{"formula": "HfV4S5Se5", "sg": "P3m1", "case": "under 2 GPa pressure", "xc": "optB86b-vdW", "net spin moment [Bohr magnetons per atom]": 0.18}
{"formula": "InAl2N3", "sg": "Cc", "case": "biaxially strained by -0.75% in the (010) plane", "xc": "PBEsol", "lattice constant a [Å]": 9.665, "cell length b [Å]": 5.669, "c [Å]": 6.062, "ρ [g/cm³]": 4.942, "mean nearest-neighbor separation [Å]": 1.923, "shortest N–neighbor distance in the first coordination shell [Å]": 1.870}
{"formula": "CdCl2 (cadmium(II) chloride)", "sg": "Pnnm", "xc": "LDA", "formation energy per atom [eV per atom]": -1.24, "measured": "CdCl2 (R-3m): formation enthalpy -389 kJ/mol, or -1.344 eV/atom (298 K)"}
{"formula": "Rb4PdPtC4", "sg": "C2/m", "xc": "rSCAN", "computed band gap Eg [eV]": 1.43}
{"formula": "Zr5CN4", "sg": "I4/m", "xc": "revTPSS", "total density of states (TDOS) at EF [states/eV per atom]": 0.264}
{"formula": "Sr2ZrPbO6", "sg": "P4mm", "xc": "PBE", "cell volume per atom [Å³/atom]": 15.3}
{"formula": "InB2Sb3", "sg": "P3m1", "case": "at 1.5 GPa", "xc": "r2SCAN", "cell volume per atom [Å³/atom]": 22.5}
{"formula": "InScN2", "sg": "C2/m", "xc": "PET-OMat-S (machine-learned potential)", "cell volume per atom [Å³/atom]": 12.3}
{"formula": "monoclinic hafnium dioxide", "xc": "HSE06@PBE", "computed band gap Eg [eV]": 5.89, "measured": "band gap 6.0 eV (monoclinic, approximate)"}
{"formula": "NbTiRu2O8", "sg": "P2/m", "xc": "PBE", "cell volume per atom [Å³/atom]": 11.1}
{"formula": "LaLuTa2O8", "sg": "C2", "case": "+2% biaxial strain in the (001) plane, other dimensions held", "xc": "PBE", "remark": "doubtful", "hole conductivity effective mass (directional harmonic mean) [m₀]": 1.918, "energy difference ΔE with respect to the unstrained lattice [meV atom⁻¹]": 8.237}
{"formula": "CuAl3", "sg": "C2/m", "case": "-1.2% uniaxial deformation along [100]", "xc": "PBE", "computed band gap Eg [eV]": 0.00}
{"formula": "ScTlS2", "sg": "P6_3/mmc", "case": "strained +3.6% in shear between [0001] and [1-100]", "xc": "LDA", "hole conductivity effective mass (directional harmonic mean) [m₀]": 0.293, "energy difference ΔE with respect to the unstrained lattice [meV atom⁻¹]": 2.945, "stress in shear [GPa]": 1.201}
{"formula": "PtNi5", "sg": "Pmmm", "case": "-3% uniaxial deformation along [001]", "xc": "MEAM (force field)", "cell volume per atom [Å³/atom]": 11.5}
{"formula": "CaZnSeTe", "sg": "R3m", "xc": "TPSS", "remark": "doubtful: it includes the strain energy of another functional's geometry", "formation energy per atom [eV per atom]": -1.03}
{"formula": "Sb2Te2Se", "case": "sheet, +1% biaxial strain in its plane", "xc": "PET-OMAD-S (machine-learned potential)", "energy difference ΔE with respect to the unstrained lattice [meV atom⁻¹]": 0.748, "avg. in-plane σ2D (tension > 0) [N/m]": 0.290}